Simulation summary

formula & symmetry & functional & result \\
\hline
Ti4CoCu & P4/mmm & DFT-r2SCAN & average DOS within approximately ±0.2 eV of the Fermi level 0.596 states/eV per atom; spin polarization near the Fermi level 3.01 %; largest local magnetic moment (spin contribution) 1.169 Bohr magnetons \\
monoclinic SbGa$_{3}$P$_{2}$As$_{2}$ & Cm & DFT (LDA) & average DOS within approximately ±0.2 eV of the Fermi level 0.074 states/eV per atom \\
tetragonal Mg$_{2}$HfZrIr$_{2}$Ga$_{2}$ & P$\bar{4}$m2 & revTPSS & average DOS within approximately ±0.2 eV of the Fermi level 0.415 states/eV per atom \\
tetragonal Hf$_{4}$Ru$_{5}$Ga & P4/mmm & DFT (LDA) & average DOS within approximately ±0.2 eV of the Fermi level 0.231 states/eV per atom \\